First-principles data

Within DFT (r2SCAN), Cu5SnAs (#123) is found to have a reflectivity (450 nm) of 44 %, a reflectivity (550 nm) of 48 %, a reflectivity (633 nm) of 46 % and a reflectivity (650 nm) of 47 %.
BaMgGa3 (#63) was studied in DFT (r2SCAN), where its reflectivity (450 nm) equals 54 %, its reflectivity (550 nm) equals 48 %, its reflectivity (633 nm) equals 50 % and its reflectivity (650 nm) equals 50 %.